First-principles data

H interstitial in amorphous In-Ga-Mg-O (In:Ga:Mg = 1:1:1) | HISS (remark: a learned potential made the glass; not checked against measurements; some of its traps are shallow in r2SCAN, and may ionise in a larger cell) | site-to-site standard deviation of the +1/-1 thermodynamic transition level: 0.19 eV | SD of the (+1/-1) CTL over sites, with any downhill hop taken in both charge states: 0.18 eV
oxygen vacancy in amorphous In–Ga–O (In:Ga = 2:1) | r²SCAN (remark: a learned potential made the glass; not checked against measurements; the RPA puts such levels lower in energy; some of its traps are shallow in r2SCAN, and may ionise in a larger cell; leaves out sites that trap nothing; at some sites another trap is over 1 eV lower) | site-to-site standard deviation of the +2/0 thermodynamic transition level: 0.34 eV